Within HSEsol, CaIn2I4 (calcium indium iodide) (C2/m) is found to have a calculated smallest direct gap of 2.946 eV.
Within rev-vdW-DF2, BClBrI (P21/m) is found to have a calculated smallest direct gap of 3.295 eV.
Within AM05, C38H40Cl6N6O2S2 (P-1) (at 2 GPa) is found to have a calculated smallest direct gap of 0.594 eV.
Within SOGGA, the Na-Zn-Bi compound Na4ZnBi2 (R-3m) (remark: doubtful: the gap is so narrow that the bands may be crossed or inverted) is found to have a calculated smallest direct gap of 0.249 eV.